First-principles data

Within r2SCAN ΔSCF on r2SCAN+rVV10 geometries, a Cl atom (bonded to Zr, and to Hf of the surface; one of 2 alike) of intact adsorbed ZrCl4 on bare monoclinic HfO2(001) (coverage 0.95 per nm²) (remark: its lab check passed, but had no case like this; the surface is metastable, as it has a lower form; partly dissociated, with a bond stretched by over 18%; a bond of the surface opens) is found to have a Cl 2p3/2 core-level binding energy (CLBE, from the surface's pre-adsorption vacuum level, aligned to one measured peak) of 204.13 eV. A surface Cl atom (bonded to Hf of the adsorbate; level with the adsorbate-free surface's top heavy atom) beside reacted Hf(NMe2)4 (turned into C8H24ClHfN4 (with Cl from the slab, on Si)) on Si0.5Ge0.5(100)-(2×1), with one Cl on each dimer atom (coverage 0.82 per nm²) was studied in HSE06 ΔSCF on r2SCAN+rVV10 geometries (remark: its lab check passed, but had no case like this; one random arrangement of the alloy; other products may be lower), where its Cl 2p3/2 core-level binding energy (CLBE, from the surface's pre-adsorption vacuum level, aligned to one measured peak) equals 203.47 eV. Within PBEsol ΔSCF on r2SCAN+rVV10 geometries, a Cl atom (bonded to 3 Ir of the surface) of the adsorbed product of the step TiCl4 → TiCl3* + Cl* on bare Ir(111) (coverage 0.98 per nm²) (remark: its lab check passed, but had no case like this; the product may have lower forms) is found to have a Cl 2p3/2 binding energy (referenced to the Fermi level, calibrated to one measured line) of 198.88 eV. Within PBEsol ΔSCF on r2SCAN+rVV10 geometries, a Cl atom (bonded to Al) of intact adsorbed AlCl3 on bare GaN(10-10) (coverage 1.01 per nm²) (remark: its lab check passed, but had no case like this; at best metastable, as a reacted form is lower) is found to have a Cl 2p3/2 core-level binding energy (CLBE, from the surface's pre-adsorption vacuum level, aligned to one measured peak) of 204.10 eV.